{"formula": "Pt2PdAl", "sg": "Fmmm", "xc": "HSE06", "remark": "doubtful: it includes the strain energy of another functional's geometry", "formation energy [eV/atom]": -0.83}
{"formula": "Pt2ZnZr", "sg": "#225", "xc": "rSCAN", "density of states within about 0.2 eV of the Fermi energy [states/eV per atom]": 0.477, "average vF [10⁵ m/s]": 7.178}